{"compound": "Cs2TeCl4F2", "space_group": "I4/mmm", "method": "r2SCAN+rVV10 shifted to the HSE06 gap", "static index of refraction (electronic only)": 1.86, "electronic contribution to the dielectric constant": 3.47, "refractive index at a wavelength of 589 nm": 1.94, "birefringence Δn at long wavelengths": 0.255, "birefringence (λ = 589 nm)": 0.332, "Abbe number V_d": 14}
{"compound": "Bi3ScMo2O12", "space_group": "No. 15", "method": "r2SCAN shifted to the HSE06 gap", "static index of refraction (electronic only)": 2.27, "electronic contribution to the dielectric constant": 5.14, "refractive index at a wavelength of 589 nm": 2.35, "birefringence Δn at long wavelengths": 0.063, "birefringence (λ = 589 nm)": 0.078, "Abbe number V_d": 20}
{"compound": "Cs2TlYCl6", "space_group": "P21/c", "method": "r2SCAN shifted to the HSE06 gap + spin-orbit coupling", "static index of refraction (electronic only)": 1.73, "electronic contribution to the dielectric constant": 3.00, "refractive index at a wavelength of 589 nm": 1.77, "birefringence Δn at long wavelengths": 0.010, "birefringence (λ = 589 nm)": 0.011, "Abbe number V_d": 31}
{"compound": "Cs2PdRh2S4", "space_group": "No. 69", "method": "r2SCAN+rVV10 shifted to the HSE06 gap", "static index of refraction (electronic only)": 2.83, "electronic contribution to the dielectric constant": 8.03, "refractive index at a wavelength of 589 nm": 2.82, "birefringence Δn at long wavelengths": 0.849, "birefringence (λ = 589 nm)": 0.360, "energy at which direct absorption first reaches 1 per micrometre [eV]": 1.29}
{"compound": "NaAg2AlF8", "space_group": "No. 12", "method": "r2SCAN shifted to the HSE06 gap", "static index of refraction (electronic only)": 1.61, "electronic contribution to the dielectric constant": 2.58, "refractive index at a wavelength of 589 nm": 1.67, "birefringence Δn at long wavelengths": 0.225, "birefringence (λ = 589 nm)": 0.273, "Abbe number V_d": 8.2}
{"compound": "K3Ca2PuO6", "space_group": "No. 12", "method": "r2SCAN shifted to the HSE06 gap", "static index of refraction (electronic only)": 1.81, "electronic contribution to the dielectric constant": 3.28, "refractive index at a wavelength of 589 nm": 1.84, "birefringence Δn at long wavelengths": 0.060, "birefringence (λ = 589 nm)": 0.067, "Abbe number V_d": 35}
{"compound": "LiAuF4", "space_group": "C2/c", "method": "r2SCAN shifted to the HSE06 gap", "static index of refraction (electronic only)": 1.65, "electronic contribution to the dielectric constant": 2.71, "refractive index at a wavelength of 589 nm": 1.67, "birefringence Δn at long wavelengths": 0.159, "birefringence (λ = 589 nm)": 0.172, "Abbe number V_d": 42}
{"compound": "Na3Ag3CuCl8", "space_group": "No. 12", "method": "r2SCAN shifted to the HSE06 gap", "static index of refraction (electronic only)": 1.79, "electronic contribution to the dielectric constant": 3.22, "refractive index at a wavelength of 589 nm": 1.95, "birefringence Δn at long wavelengths": 0.120, "birefringence (λ = 589 nm)": 0.249, "energy at which direct absorption first reaches 1 per micrometre [eV]": 2.08}
{"compound": "C17H15N7O", "space_group": "P-1", "method": "r2SCAN+rVV10 shifted to the HSE06 gap", "static index of refraction (electronic only)": 1.87, "electronic contribution to the dielectric constant": 3.51, "refractive index at a wavelength of 589 nm": 1.96, "birefringence Δn at long wavelengths": 0.597, "birefringence (λ = 589 nm)": 0.739, "Abbe number V_d": 12}
{"compound": "BSCl", "space_group": "No. 62", "method": "r2SCAN+rVV10 shifted to the HSE06 gap", "static index of refraction (electronic only)": 2.12, "electronic contribution to the dielectric constant": 4.48, "refractive index at a wavelength of 589 nm": 2.17, "birefringence Δn at long wavelengths": 0.095, "birefringence (λ = 589 nm)": 0.112, "Abbe number V_d": 30}
{"compound": "K2NaAlO3", "space_group": "No. 67", "method": "r2SCAN shifted to the HSE06 gap", "static index of refraction (electronic only)": 1.60, "electronic contribution to the dielectric constant": 2.57, "refractive index at a wavelength of 589 nm": 1.62, "birefringence Δn at long wavelengths": 0.016, "birefringence (λ = 589 nm)": 0.018, "Abbe number V_d": 45}
{"compound": "Na2Sc2PaSe6", "space_group": "No. 12", "method": "r2SCAN+rVV10 shifted to the HSE06 gap", "static index of refraction (electronic only)": 2.40, "electronic contribution to the dielectric constant": 5.76, "refractive index at a wavelength of 589 nm": 2.43, "birefringence Δn at long wavelengths": 0.254, "birefringence (λ = 589 nm)": 0.253, "energy at which direct absorption first reaches 1 per micrometre [eV]": 1.77}
{"compound": "CaLa4Si3O13", "space_group": "No. 173", "lab value": "CaLa4Si3O13 (P63/m): refractive index = 1.823 (single crystal, along c, Nd-doped laser crystal)", "method": "r2SCAN shifted to the HSE06 gap", "static index of refraction (electronic only)": 1.82, "electronic contribution to the dielectric constant": 3.33, "refractive index at a wavelength of 589 nm": 1.85, "birefringence Δn at long wavelengths": 0.013, "birefringence (λ = 589 nm)": 0.014, "Abbe number V_d": 54}
{"compound": "Ba5Mn3O12Cl", "space_group": "No. 176", "method": "r2SCAN+U shifted to the HSE06 gap", "static index of refraction (electronic only)": 1.92, "electronic contribution to the dielectric constant": 3.69, "refractive index at a wavelength of 589 nm": 1.97, "birefringence Δn at long wavelengths": 0.008, "birefringence (λ = 589 nm)": 0.012, "Abbe number V_d": 23}
{"compound": "Pb2O3", "space_group": "No. 31", "method": "r2SCAN shifted to the HSE06 gap", "static index of refraction (electronic only)": 2.75, "electronic contribution to the dielectric constant": 7.57, "refractive index at a wavelength of 589 nm": 3.22, "birefringence Δn at long wavelengths": 0.178, "birefringence (λ = 589 nm)": 0.925, "energy at which direct absorption first reaches 1 per micrometre [eV]": 1.37}
{"compound": "AgNb13O33", "space_group": "No. 5", "method": "r2SCAN shifted to the HSE06 gap", "static index of refraction (electronic only)": 2.15, "electronic contribution to the dielectric constant": 4.63, "refractive index at a wavelength of 589 nm": 2.22, "birefringence Δn at long wavelengths": 0.072, "birefringence (λ = 589 nm)": 0.085, "Abbe number V_d": 22}